Q: What does r²SCAN give for the neutral point defect V_Pd (12-fold site) in ScPd5Si (P4/mmm, tetragonal) (28-atom cell, from the pure elements)?
A: The formation energy E_f is 2.0 eV.

Q: What does PBEsol give for Ti3Re8Al (P3m1, trigonal)?
A: The mean atomic volume is 16 Å³ per atom.

Task: estimate the PBEsol result for the point defect Pb_Sb (site 4 of 6) in a sheet of Sb2SSeTe (1 in 18) (remark: doubtful).
Answer: E_vac − E_F 5.5 eV

Q: What does HISS give for the neutral point defect Sc_Co in ScCoNiGa (F-43m, cubic) (32-atom cell)?
A: The density of states N(E) averaged over approximately E_F ± 0.4 eV is 0.269 states/eV per atom, the spin polarization near the Fermi level is 40.42 %, the net spin magnetic moment per cell is 9.084 Bohr magnetons and the maximum atom-resolved spin moment is 1.687 Bohr magnetons.